DFT results

Within PBEsol, TaCo3S4 in P-43m (on the lattice of VCo3S4) is found to have a lowest Γ-point phonon frequency excluding acoustic modes (imaginary reported as negative) of 107.6 1/cm.
LuHBr2 in P63/mmc was studied in HSE06+D3, where its lowest Γ-point phonon frequency excluding acoustic modes (imaginary reported as negative) equals 12.27 1/cm.
Within PBEsol, M-YTaO4 in C2/c (+2% uniaxial strain along [100]) is found to have a lowest Γ-point phonon frequency excluding acoustic modes (imaginary reported as negative) of 106.0 1/cm.
Within r²SCAN, 1:2 ordered perovskite Ta2CaBa3O9 (under +3% shear between [1-100] and [11-20]) is found to have a lowest Γ-point phonon frequency excluding acoustic modes (imaginary reported as negative) of 54.62 1/cm, a mean electronic dielectric constant ε∞ of 4.211 and a long-wavelength refractive index n∞ averaged over polarisation directions of 2.052.